Computed values

Crystal & Space group & Case & Functional & Result \\
\hline
PbZn$_{4}$Se$_{2}$Te$_{3}$ & R3m & in the unit cell of CdZn$_{4}$Se$_{2}$Te$_{3}$ & r2SCAN meta-GGA & calculated minimum direct band gap 1.281 eV \\
CaZn3O4 & P-4m2 & - & BLYP & Θ$_{D}$ (elastic) 379.9 K \\